## bilayer of PtSSe (Se-Pt-S from the bottom) on ZrS2 in AbC BaC stacking, stacking sequence read from the bottom up, capital letters denote anions, lattice-matched by strain
rev-vdW-DF2 results
remark: not checked against measurements
electrostatic potential of the top vacuum region relative to the bottom one: -782.2 mV
interlayer shear mode frequency in the rigid-layer approximation: 12.8 cm⁻¹
wavenumber of the rigid-layer breathing mode: 31.5 cm⁻¹

## antiparallel-stacked bilayer of ZnBr2 in the CdI2 structure on GaSe, AbbA AcB configuration, stacking sequence read from the bottom up, capital letters denote anions, lattice-matched by strain
HSE06-D3(BJ) on r2SCAN+rVV10 geometries results
remark: not checked against measurements
electrostatic potential of the top vacuum region relative to the bottom one: 27.7 mV

## a bilayer of SnSSe (S-Sn-Se from the bottom) on SnSe2 in AbC BcA stacking, sites lettered from the bottom, anions in capitals, strained to a common lattice
HSE06-D3(BJ) on r2SCAN+rVV10 geometries results
remark: not checked against measurements
electrostatic potential of the top vacuum region relative to the bottom one: 293.5 mV

## bilayer of GaSe-type Ga2SSe (Se-Ga-Ga-S from the bottom) on PtSe2 in AbC CaaC stacking, stacking sequence read from the bottom up, capital letters denote anions, lattice-matched by strain
HSE06-D3(BJ) on r2SCAN+rVV10 geometries results
remark: not checked against measurements
electrostatic potential of the top vacuum region relative to the bottom one: -162.1 mV